Simulation summary

Sr₄SnAs [Cmcm, no. 63] by PET-OMAD-S (machine-learned potential) (remark: without LO-TO splitting) => top optical phonon 159 cm-1
CuAlSeS [Pm, no. 6] by DFT-r2SCAN => static permittivity 5.7
Ga₅Sb₃Se₃ [Pmm2, no. 25] by PET-OMAD-S (machine-learned potential) (remark: without LO-TO splitting) => top optical phonon 269 cm-1
Ru₂CuAl [Pmmm, no. 47] by AM05 => energy of formation -0.03 eV/atom